DFT results

LDA on PBEsol geometries gives W randomly substituted for Al in RuAl (Pm-3m) (concentration 24% on the aluminum sublattice, 11.8 per 100 sites overall) a g(EF), electronic density of states per atom at the Fermi level of 0.33 states/(eV atom).